compound, symmetry, case, method, remark, result
TaWMo4P6, #1, "neutral V_{Mo} defect (site 4 of 4), 36-atom supercell, elemental reference states", DFT-HSE06, doubtful: it includes the strain energy of another functional's geometry, defect formation energy 2.20 eV
BeZnS2 (100) surface, #33, slab thickness = 9.3 Å, PET-OMAD-S (machine-learned potential), -, surface energy 0.55 J/m²
La2NiAl4Ge2 (100) surface, #139, slab thickness = 6.3 Å, DFT-r2SCAN, -, density of states within about 0.2 eV of the Fermi level 0.388 states/eV per atom
Ta2WB2, -, "(100) film, slab thickness of about 12 Å, indexed in the ordered cell, Ta atoms nearest the surface replaced with Nb", DFT-PBEsol, -, density of states within about 0.2 eV of the Fermi level 0.515 states/eV per atom
Ba8Au5Ag, #82, "neutral V_{Ba} defect (next to 1 Ag and 2 Au), 28-atom simulation cell", DFT-HSE06, -, density of states within about 0.4 eV of the Fermi level 0.620 states/eV per atom
Pt5Se8Te2, #2, "Sb_{Se} defect (site 1 of 4), sublattice concentration 1/16", rev-vdW-DF2, -, density of states within about 0.4 eV of the Fermi level 0.274 states/eV per atom
CaNbO3 (11-20) surface, #161, slab thickness = 5.6 Å, BEEF-vdW, -, density of states within about 0.2 eV of the Fermi level 0.596 states/eV per atom
Cr, Im-3m, "(311) surface, 4.7 Å film", MS1, doubtful, net moment 0.39 μB per atom
MnIrPt2, P4/mmm, "Cu substituting for Ir, 1 in 8", DFT-HSE06, -, density of states within about 0.4 eV of the Fermi level 0.531 states/eV per atom; spin polarisation near the Fermi level 1.32 %; net spin moment of the cell 0.692 μB; largest spin moment on one atom 4.325 μB
In6AlSb7, #8, "Pb_{In} defect (site 4 of 6), sublattice concentration 1/18", MACE-MPA-0 (machine-learned potential), -, substitution energy 0.69 eV
BaY2O2 (101) surface, #139, slab thickness = 7.7 Å, DFT (LDA), -, surface energy 0.94 J/m²
Fe2Pd, #227, "neutral Pd_{Fe} defect, in the palladium-rich limit, using a cell of 24 atoms", DFT-r2SCAN, -, defect formation energy 0.23 eV